DFT results

* VCl4 adsorbed on the bare (111) facet of Cu, coverage 1.14 per nm², intact: rev-vdW-DF2 shortest bond from adsorbate V to surface Cu 2.36 Å